formula & case & functional & remark & core-level Ti 2p3/2 binding-energy shift (relative to the substrate's own line) [eV] \\
\hline
pristine C54 TiSi$_{2}$(001) & surface Ti atom (bonded to 8 Si, and to S of the adsorbate; level with the adsorbate-free surface's top heavy atom) beside intact adsorbed COS, coverage 0.64 per nm² & RPBE ΔSCF on r2SCAN+rVV10 geometries & its lab check passed, but had no case like this; the thin slab distorts; the surface is metastable, as it has a lower form; partly dissociated, with a bond stretched by over 18% & 0.46 \\
bare (101) surface of anatase TiO$_{2}$ & surface Ti atom (bonded to 5 O, and to O of the adsorbate; 0.8 Å below the adsorbate-free surface's top heavy atom) beside adsorbed atomic O, coverage 0.86 per nm² & HSE06 ΔSCF on r2SCAN+rVV10 geometries & less sure for a transition metal in a compound & -0.24 \\